Calculated properties

rhombohedral ordered Ge₀.₇₅Sn₀.₂₅ (space group R3m), ε = +3% along [112̄0], all other strain components zero; SevenNet-l3i5 (machine-learned potential); E_strained − E_unstrained 5.606 meV per atom; longitudinal stress in uniaxial tension (+) or compression (−) 2.215 GPa
trigonal PbSiGe₂ (space group P3m1), under biaxial strain of -1.5% in the (0001) plane; PET-MAD-S 1.6 (machine-learned potential); E_strained − E_unstrained 4.312 meV per atom; mean in-plane stress σ_∥ (positive = tensile) -1.763 GPa
cubic plumbous chloride (space group Fm3̄m), ε_[110] = +3%, uniaxial; GGA-PBEsol; E_strained − E_unstrained 2.172 meV per atom; longitudinal stress in uniaxial tension (+) or compression (−) 0.857 GPa
orthorhombic lead(II) zirconate (space group Amm2), +1% biaxial (010) strain at constant perpendicular cell length; DFT-LDA; E_strained − E_unstrained 2.717 meV per atom; mean in-plane stress σ_∥ (positive = tensile) 3.023 GPa
monoclinic ordered Mg₀.₅Zn₀.₅Al₂O₄ (space group Cm), under biaxial strain of +0.75% in the (001) plane; SevenNet-l3i5 (machine-learned potential); E_strained − E_unstrained 0.866 meV per atom; mean in-plane stress σ_∥ (positive = tensile) 1.839 GPa
hexagonal barium vanadium trisulfide (space group P6₃/mmc), strained +1.5% in shear between [0001] and [11̄00]; SevenNet-l3i5 (machine-learned potential); E_strained − E_unstrained 0.008 meV per atom; σ_shear 0.008 GPa
rhombohedral ordered Mg₀.₇₅Zn₀.₂₅O (space group R3̄m), ε_[0001] = -0.5%, uniaxial; GGA-PBE; E_strained − E_unstrained 0.239 meV per atom
tetragonal Fe₂Co₃Pt₃ (space group P4̄m2), strained +4.5% in shear between [001] and [100]; PET-OMat-S (machine-learned potential); E_strained − E_unstrained 11.76 meV per atom; σ_shear 6.529 GPa
cubic perovskite potassium zinc trifluoride, ε_[001] = -1.6%, uniaxial; MACE-MPA-0 (machine-learned potential); E_strained − E_unstrained 1.052 meV per atom; longitudinal stress in uniaxial tension (+) or compression (−) -1.513 GPa
stishovite (silicon(IV) oxide), ε_[110] = -1.2%, uniaxial; non-SCC DFTB (tight binding); E_strained − E_unstrained 2.223 meV per atom; longitudinal stress in uniaxial tension (+) or compression (−) -8.056 GPa
monoclinic Bi₄PO₄I (space group C2/m), under biaxial strain of +2% in the (010) plane; GGA-PBEsol; E_strained − E_unstrained 4.570 meV per atom; mean in-plane stress σ_∥ (positive = tensile) 1.933 GPa
trigonal InAl₅N₆ (space group P3m1), strained +1.8% in shear between [11̄00] and [112̄0]; GGA-PBEsol; E_strained − E_unstrained 1.186 meV per atom; σ_shear 1.877 GPa